Computed values

| Formula | Case | Functional | Remark | Result |
|---|---|---|---|---|
| gaseous SiFClBr2 | name: dibromochlorofluorosilane | ωB97M-V without VV10//ωB97X-D3(BJ) | - | total dipole moment 0.66 D; static isotropic electronic polarizability α_iso 11.6 Å3 |
| gaseous SiH3 | name: silyl radical | ωB97M-V without VV10//ωB97X-D3(BJ) | - | total dipole moment 0.11 D |
| gaseous Si(NMe2)3(OH) | - | PBE0-D3(BJ) | - | total dipole moment 1.22 D; HOMO energy, E_HOMO -5.99 eV; calculated energy difference between the LUMO and the HOMO 5.70 eV; zero-point vibrational energy 692.0 kJ/mol; absolute entropy at 298 K (standard state) 524 J/(mol K); harmonic IR peak position of the most intense band 1028 cm^-1 |
| gaseous Mo(iBu)Cl5 | - | PBE0-D3(BJ) | - | total dipole moment 4.96 D; HOMO energy, E_HOMO -7.66 eV; calculated energy difference between the LUMO and the HOMO 2.77 eV; zero-point vibrational energy 337.6 kJ/mol; absolute entropy at 298 K (standard state) 505 J/(mol K); harmonic IR peak position of the most intense band 396 cm^-1 |
| gaseous InH2(NHMe) | name: dihydrido(methylamido)indium | ωB97M-V without VV10//ωB97X-D3(BJ) | - | total dipole moment 0.36 D |
| gaseous TiCl3(OAc) | - | PBE0-D3(BJ) | - | total dipole moment 4.25 D; HOMO energy, E_HOMO -8.98 eV; calculated energy difference between the LUMO and the HOMO 5.54 eV; zero-point vibrational energy 146.8 kJ/mol; absolute entropy at 298 K (standard state) 443 J/(mol K); harmonic IR peak position of the most intense band 1510 cm^-1 |
| gaseous W(O)Me2 | name: dimethyloxotungsten | ωB97M-V without VV10//ωB97X-D3(BJ) | a ground state's spin is unsure | total dipole moment 2.56 D |
| gaseous ZnEt(iBu) | name: ethyl(isobutyl)zinc | ωB97M-V without VV10//ωB97X-D3(BJ) | - | total dipole moment 0.42 D |
| an isolated pair of neutral Ti and Tl atoms | lowest electronic state found, positive if the Tl end is positive | scalar-relativistic r²SCAN | - | dipole at 2.2 Å internuclear separation -2.17 D; dipole at 2.4 Å internuclear separation -2.46 D |
| isolated neutral C–V atom pair | lowest state found, a positive value means V is the positive end of the dipole | scalar-relativistic r²SCAN | - | dipole at 0.35 Å internuclear separation 1.56 D; dipole at 0.4 Å internuclear separation 0.83 D; dipole at 0.45 Å internuclear separation 0.40 D; dipole at 0.5 Å internuclear separation -2.83 D; dipole at 0.6 Å internuclear separation -3.33 D; dipole at 0.7 Å internuclear separation -3.32 D |
| gaseous HfC8H24N4, the monomer of Hf2(NMe2)8 | from the crystal with space group C2/c, 2 formula units per primitive cell | rev-vdW-DF2 | - | total dipole moment 0.00 D |
| gaseous GaMe2(OH2) | name: aquadimethylgallium | ωB97M-V without VV10//ωB97X-D3(BJ) | - | total dipole moment 2.89 D |